First-principles data

| Crystal | Symmetry | Case | Theory | Remark | Result |
|---|---|---|---|---|---|
| Ga-Zn-O in the amorphous phase (Ga:Zn at. ratio 1:2) | - | O vacancy holding one H (charge -1; with two electrons trapped on metals) | r²SCAN | not checked against measurements; a learned potential made the glass; without the cell's charged background, about 0.2 eV higher per unit of positive charge; with the core hole its sign may differ; some sites may ionize in a larger cell; some sites include a lasting rearrangement of the glass; most sites are probably less stable than at charge +1 | initial-state O 1s binding energy shift (averaged over O atoms within 4 Å of the defect, relative to the same atoms in the defect-free structure, mean of 23 sites) -0.11 eV; initial-state O 1s core-level shift (CLS) in binding energy, averaged over O within a 4 Å radius of the defect versus the same atoms in the pristine host, lowest among 23 defect sites -0.27 eV; initial-state ΔEB(O 1s) (mean for the defect's O neighbors within 4 Å, referenced to the same atoms in the defect-free cell, highest of 23 sites) 0.12 eV |
| theta-Al2O3 | C2/m | vacancy of O, on the O site with 3 Al neighbours at a mean 1.83 Å, net spin 1 μB at charge +1 and 0 μB at charge 0, in a metastable form at charge 0 | HISS | one charge is never the lowest (negative U); such values missed their lab check | E_rel (q = +1, from the q = 0 geometry) 1.73 eV; Huang-Rhys parameter for charge state +1, from the relaxed geometry of charge state 0 32; effective vibrational energy ħΩ of the charge +1 state along the +1/0 configuration coordinate 48 meV; E_rel (q = 0, from the q = +1 geometry) 1.64 eV; Huang-Rhys parameter for charge state 0, from the relaxed geometry of charge state +1 29; effective vibrational energy ħΩ of the charge 0 state along the +1/0 configuration coordinate 49 meV |
| the reaction Ni(dmap)2* → Ni(dmap)* + dmap* on Al/Ni-terminated NiAl(110) precovered with 4.9 C2H5 per nm² | - | 1.64 nm² cell, dmap: 1-dimethylamino-2-propoxide | harmonic transition-state theory on optB88-vdW//rev-vdW-DF2 | the same calculation in rev-vdW-DF2 missed its lab check on clean surfaces' barriers; the layer rearranges into a higher form than its reference, and a lower one may exist; the saddle is mainly another motion than the bond's breaking; may be too fast, as any rise to the separated fragments isn't counted; DFT didn't follow the whole path | base-10 logarithm of the forward reaction rate constant in s⁻¹ at 200 °C 3.4; base-10 logarithm of the forward reaction rate constant in s⁻¹ at 300 °C 5.0; base-10 logarithm of the forward reaction rate constant in s⁻¹ at 400 °C 6.2 |
| rhodium aluminide | #221 | I in an interstitial position, under 1 bar each of HI and H2, if no compound forms | r²SCAN | not checked against measurements; the small cell strains the interstitial, raising its energy | log10 of the iodine solubility (atoms per host atom) at 100 °C -175.9; log10 of the iodine solubility (atoms per host atom) at 400 °C -99.8; log10 of the iodine solubility (atoms per host atom) at 800 °C -64.4 |
| splitting of surface-bound AlH(CH₃)₂ into adsorbed Al(CH₃)₂ and one hydrogen adatom on the aluminum-terminated (110) face of Al₃Ti precovered with 10.0 chlorine atoms per square nanometer | - | 1.4 nm² cell | harmonic transition-state theory on r2SCAN+rVV10//rev-vdW-DF2 | the same calculation in rev-vdW-DF2 missed its lab check on clean surfaces' barriers; the layer has a lower arrangement that the search missed; the barrier may be far too high, as the path may not begin at the reactant's lowest pose; the saddle has no imaginary mode on a rigid slab; the surface itself rearranges; may include a further rebuilding of the surface; any barrier to entering the layer is left out | log10 of the reactive sticking probability at 300 °C, assuming no blocking by the layer -0.1 |
| hydroxylated wurtzite ZnO(0001), with 5.6 bridging OH per nm² | - | surface Zn atom (bonded to 3 O, and to Cl of the adsorbate; 1.4 Å below the adsorbate-free surface's top heavy atom) beside reacted Cl2 (split into Cl (on Zn) and Cl (on O and Zn)), coverage 0.92 per nm² | r2SCAN ΔSCF on r2SCAN+rVV10 geometries | its lab check passed, but had no case like this; the slab has an unscreened polarization field; the slab's own field lowers the top's lines by roughly 0.2 eV against the substrate's; other products may be lower | Zn 2p3/2 chemical shift referenced to the substrate's own Zn 2p3/2 line 0.43 eV; initial-state contribution to the Zn 2p3/2 core-level shift relative to the substrate peak 0.36 eV |
| Si(110) surface with each topmost Si atom bonded to one H atom | - | etch step (*Si)(*SiH)Si(OH)2 + H2O2(g) → (*Si)Si(OH)3 + *SiH(OH) (H2O2 breaking the Si-Si chain bond; once the site has reacted with 1 H2O), 1.25 nm² cell | rev-vdW-DF2//r2SCAN+rVV10 | not checked against measurements | E(product) − E(separated reactants) -4.29 eV; reaction energy ΔE at the best site identified (product minus isolated reactants) -4.48 eV |
| V_O + N near the interface of a-ZrO₂ on a-SiO₂ | - | 0.3 Å into the amorphous ZrO2 from interface 1 | HSE06 | one site in one model; the defect moves or rebonds away from this site; includes a wider rearrangement of the stack; this method missed its lab check | thermodynamic charge-state transition energy (+3/+1) measured from the valence band top of amorphous ZrO₂ 1.45 eV |
| bare (110)-oriented copper surface | - | ordered monolayer of the thiol C8H18S (R-SH → RS* + ½ H2, R = octyl), 5.58 molecules per nm², 1 per cell | BEEF-vdW on rev-vdW-DF2 geometries | not checked against measurements; without the metal adatoms that real thiolates bind; a thicker slab binds a little more weakly | ΔE_rxn per molecule (vs uncoated surface + gas, negative if favourable) -1.54 eV |
| amorphous Ga-Zn oxide (Ga:Zn = 2:1) | - | Zn atom (with a share of the trapped electrons; neighbours O at 1.94, 2.12 and 2.13 Å; nearest metal Ga at 2.39 Å; 4.01 Å from the defect) at interstitial H (charge -1; as a hydroxyl; nearest metals Ga at 2.5 Å, Zn at 2.5 Å, Ga at 2.5 Å, Ga at 2.7 Å and Ga at 2.8 Å) | HSE06 on r2SCAN geometries | such values missed their lab check; a learned potential made the glass; metals trap two of the electrons; the sign means little, as η is near 1 | C_Q(⁶⁷Zn) -23.2 MHz; EFG asymmetry parameter η 0.93 |
| reaction Al(MeCp)I2* → Al(MeCp)I* + I* on Al-terminated D023-ZrAl3(110) | - | - | harmonic transition-state theory on optB88-vdW//rev-vdW-DF2 | the same calculation in rev-vdW-DF2 missed its lab check on barriers | base-10 logarithm of the forward reaction rate constant in s⁻¹ at 200 °C 11.7; base-10 logarithm of the forward reaction rate constant in s⁻¹ at 300 °C 11.9; base-10 logarithm of the forward reaction rate constant in s⁻¹ at 400 °C 12.0; log10(k_rev/s⁻¹) at 300 °C, per site at unit coverages 8.9; log10 of the fraction of gas-phase collisions with the surface that lead to reaction at 300 °C 0.0 |
| AlN(10-10), with one NH2 on each top Al and one H on each top N | - | reaction N-AlMe2* + NH2 → N-AlMe(CH2)* + NH3 (hydrogen abstraction by a radical; following N-H* + AlMe3 → N-AlMe2* + CH4; the grafted Al is bonded to one N and one NH2 of the surface), 0.93 nm² cell | transition-state theory on HSE06-D3(BJ)//r2SCAN+rVV10 | not checked against measurements | log10 of the first-order rate constant in s⁻¹ for barrier crossing from the adsorbed state at 100 °C 8.7 |
| In-Ga-O in the amorphous phase (In:Ga at. ratio 1:2) | - | O atom (bonded to 2 In and 1 Ga; 3.97 Å from the defect) at an O vacancy (charge +2; the missing O was bonded to 2 In and 1 Ga; nearest metals In at 2.1 Å, Ga at 2.2 Å, In at 2.5 Å, In at 2.9 Å and In at 3.1 Å) | HSE06 on r2SCAN geometries | such values missed their lab check; a learned potential made the glass; includes a lasting rearrangement of the glass | ¹⁷O C_Q 3.91 MHz |
| clean Y₂O₃(111) surface of the bixbyite phase | - | ligand transfer O* + NbCl5 → O-NbCl4* + Cl*, which hands Cl to a top Y atom (originally bonded to 5 O), 1.94 nm² cell | rev-vdW-DF2//r2SCAN+rVV10 | not checked against measurements; the ligand ends on another atom | E(product) − E(separated reactants) -3.86 eV; ΔE (separated reactants → product, best site) -4.32 eV |
| Ga₂O₃ in the amorphous phase | - | Ga atom (bonded to 4 O at 1.83 to 1.91 Å) (the higher in coupling of 2 such), defect-free, quenched sample 5 | LAK on r2SCAN geometries | such values missed their lab check; a learned potential made the glass | C_Q(⁷¹Ga) 15.3 MHz |
| the reaction H2* → 2 H* on Mo(321) precovered with 3.0 (CH3)3CN per nm² | - | 1.67 nm² cell | rev-vdW-DF2 | this method missed its lab check on clean surfaces' barriers; the layer rearranges into a higher form than its reference, and a lower one may exist; an adsorbed state may be short-lived; it may split as it lands; the layer has a lower arrangement that the search missed; the search may have missed a lower arrangement of the layer | Ea from the adsorbed reactant 0.01 eV |